Simulation summary

Compound; Symmetry; System; Method; Remark; Result
Cu3ZnAl2 intermetallic; #74; -; HSE03; -; density of states within about 0.4 eV of the Fermi energy 0.150 states/eV per atom
AlC3Ta4 MAX phase; -; gold atom occupying an aluminum lattice site, 16.7% Au; HSE06; -; density of states within about 0.4 eV of the Fermi energy 0.212 states/eV per atom
Y4Ru4Ga intermetallic; #12; -; HSEsol; -; density of states within about 0.4 eV of the Fermi energy 0.548 states/eV per atom
Mg2HfZrRh4 intermetallic; #123; titanium atom occupying a hafnium lattice site, 1 in 4; HSE06; -; density of states within about 0.4 eV of the Fermi energy 0.189 states/eV per atom
Cu3Au-type InNi3; -; -; PBEsol; -; "density of states within about 0.4 eV of the Fermi energy 1.141 states/eV per atom; spin polarisation near the Fermi level -27.79 %; largest local magnetic moment (spin contribution) 0.247 Bohr magnetons"
L12 Co3Cr; -; -; HISS; doubtful: the cell isn't fully relaxed; "density of states within about 0.4 eV of the Fermi energy 0.352 states/eV per atom; spin polarisation near the Fermi level -46.05 %; largest local magnetic moment (spin contribution) 3.118 Bohr magnetons"
Ag4Cu intermetallic; #12; -; optB88-vdW; -; density of states within about 0.4 eV of the Fermi energy 0.275 states/eV per atom
fcc Fe; -; substitutional zinc, 1 in 27; PBEsol; doubtful; "density of states within about 0.4 eV of the Fermi energy 1.384 states/eV per atom; spin polarisation near the Fermi level 1.16 %; net spin magnetisation per cell 7.383 Bohr magnetons; largest local magnetic moment (spin contribution) 1.246 Bohr magnetons"
AgCu2TiS4 (silver copper titanium sulfide); #121; antimony atom occupying a sulfur lattice site, 1 in 16; optPBE-vdW; -; density of states within about 0.4 eV of the Fermi energy 0.572 states/eV per atom
Mg3HfCo8 intermetallic; #156; neutral hafnium-on-cobalt antisite defect (site 4 of 4), 36-atom cell; r2SCAN; -; "density of states within about 0.4 eV of the Fermi energy 0.772 states/eV per atom; spin polarisation near the Fermi level -48.79 %; net spin magnetisation per cell 33.29 Bohr magnetons; largest local magnetic moment (spin contribution) 1.841 Bohr magnetons"
IrIn3 intermetallic; #63; -; r2SCAN+SOC; -; density of states within about 0.4 eV of the Fermi energy 0.367 states/eV per atom
CoAg intermetallic; #164; -; HSE06; -; "density of states within about 0.4 eV of the Fermi energy 0.277 states/eV per atom; spin polarisation near the Fermi level -14.40 %; largest local magnetic moment (spin contribution) 2.267 Bohr magnetons"
TiRu3Al2 intermetallic; #123; -; HSE06; -; density of states within about 0.4 eV of the Fermi energy 0.431 states/eV per atom
PdF5 (palladium fluoride); #15; neutral vacant palladium site, 36-atom cell; rVV10; -; density of states within about 0.4 eV of the Fermi energy 0.899 states/eV per atom
Pd5Cu2Sb; Fmmm; neutral Sb-on-Pd antisite (site 2 of 3), 32-atom cell; OFR2; -; density of states within about 0.4 eV of the Fermi energy 0.484 states/eV per atom
Hf2TaMoSi2 (hafnium tantalum molybdenum silicide); #31; neutral vacant silicon site (next to 5 Hf, 1 Mo and 3 Ta), 24-atom cell; PBEsol; -; density of states within about 0.4 eV of the Fermi energy 0.484 states/eV per atom
SnGe13 (tin germanide); #1; antimony atom occupying a germanium lattice site (site 12 of 13), 1 in 26; GFN1-xTB (tight binding); -; density of states within about 0.4 eV of the Fermi energy 0.186 states/eV per atom
LaPtAs (lanthanum platinum arsenide); #194; neutral vacant platinum site, 24-atom cell; OFR2; -; density of states within about 0.4 eV of the Fermi energy 0.357 states/eV per atom
TiSi2; P3212; -; rev-vdW-DF2; -; density of states within about 0.4 eV of the Fermi energy 0.417 states/eV per atom
HfCoSn intermetallic; #190; neutral tin-on-cobalt antisite defect (9-fold site), 36-atom cell; PBEsol; -; density of states within about 0.4 eV of the Fermi energy 0.517 states/eV per atom
ScZr2Fe intermetallic; #62; -; HSE06; -; density of states within about 0.4 eV of the Fermi energy 0.764 states/eV per atom
SSbSc2; #59; -; HSE06; -; density of states within about 0.4 eV of the Fermi energy 0.367 states/eV per atom
LaRhAgGa2; Cmme; Cu substituting for Ag, 1 in 6; HSE06; -; density of states within about 0.4 eV of the Fermi energy 0.422 states/eV per atom
SrMg6Ge2 (strontium magnesium germanide); #123; -; rVV10; -; density of states within about 0.4 eV of the Fermi energy 0.357 states/eV per atom
Ba2Cu3O5; Cmmm; -; rMS-RPBEl; -; density of states within about 0.4 eV of the Fermi energy 0.264 states/eV per atom
Hf5Ru4Zn intermetallic; #123; neutral vacant zinc site, 40-atom cell; PBEsol; -; density of states within about 0.4 eV of the Fermi energy 0.359 states/eV per atom
FeCo7Ni2 intermetallic; #156; -; r2SCAN; -; "density of states within about 0.4 eV of the Fermi energy 0.753 states/eV per atom; spin polarisation near the Fermi level -66.49 %; largest local magnetic moment (spin contribution) 2.738 Bohr magnetons"
AgCl4 (silver chloride); #12; -; SOGGA11; -; density of states within about 0.4 eV of the Fermi energy 0.450 states/eV per atom
Sr2Pt3NiAl4 intermetallic; #21; potassium atom occupying a strontium lattice site, 1 in 6; HSE06; -; density of states within about 0.4 eV of the Fermi energy 0.383 states/eV per atom
WAs2 (tungsten arsenide); #12; neutral tungsten self-interstitial, 36-atom cell; r2SCAN; -; density of states within about 0.4 eV of the Fermi energy 0.392 states/eV per atom
ScHf3Al8 intermetallic; #8; gallium atom occupying an aluminum lattice site (site 2 of 4), 1 in 24; HISS; -; density of states within about 0.4 eV of the Fermi energy 0.260 states/eV per atom
rhombohedral Bi; -; -; LDA; doubtful; density of states within about 0.4 eV of the Fermi energy 0.190 states/eV per atom